Computed values

Compound; Symmetry; System; Method; Result; experiment
LiBeH₃; No. 167; -; r2SCAN meta-GGA; "density 1.01 g/cm³; energy above competing phases 121 meV/atom; cohesive energy 2.63 eV/atom"; -
SrCrO2; P4/mmm; -; r2SCAN+U; density 5.22 g/cm³; -
DyInS₃; No. 155; -; r2SCAN+rVV10; "density 5.26 g/cm³; energy above competing phases 72 meV/atom"; -
TaVC2; R-3m; -; r2SCAN meta-GGA; "density 10.52 g/cm³; states at Fermi level 0.38 per eV per atom"; -
ScCoSi; No. 189; -; r2SCAN meta-GGA; "density 5.08 g/cm³; states at Fermi level 0.40 per eV per atom"; -
Ca₃La₂Ge₃; No. 63; -; r2SCAN meta-GGA; "density 4.39 g/cm³; energy above competing phases 28 meV/atom; cohesive energy 4.02 eV/atom; states at Fermi level 0.08 per eV per atom"; -
UNb5B4; P4/m; -; GGA-PBE; "density 9.37 g/cm³; energy above competing phases 255 meV/atom; cohesive energy 7.02 eV/atom; states at Fermi level 0.64 per eV per atom"; -
YRh₂Bi; No. 225; -; r2SCAN meta-GGA; "density 10.96 g/cm³; cohesive energy 4.87 eV/atom; states at Fermi level 1.07 per eV per atom"; -
Pd₂HgSb₂; No. 11; NM calculation; r2SCAN+rVV10; "density 10.10 g/cm³; cohesive energy 3.36 eV/atom; states at Fermi level 0.389 per eV per atom"; -
Li2O; Pnma; -; r2SCAN meta-GGA; "density 2.19 g/cm³; energy above competing phases 89 meV/atom; cohesive energy 3.89 eV/atom"; Li2O (Fm-3m): density 2.013 g/cm³ (given as specific gravity), cohesive energy 4.01 eV per atom (heats of formation)
CaAu₃Ge; No. 129; -; r2SCAN meta-GGA; "density 11.19 g/cm³; cohesive energy 3.74 eV/atom; states at Fermi level 0.41 per eV per atom"; -
La₂Pd₂AgAl₅; No. 72; -; r2SCAN meta-GGA; "density 5.98 g/cm³; energy above competing phases 9 meV/atom; cohesive energy 4.39 eV/atom; states at Fermi level 0.46 per eV per atom"; -